Simulation summary

At the r²SCAN+rVV10 level, the etch step (*O)SiF3 + ClF3(g) → *OClF2 + SiF4(g) (ClF3 breaking the last Si-O back bond; once the site has reacted with 2 HF) on F-terminated α-cristobalite SiO2(101) (4.9 F nm⁻²) (1.63 nm² cell) (remark: not checked against measurements; a better way to the gas may need less; other bonds change too) shows an energy required to desorb the volatile reaction product of 0.31 eV.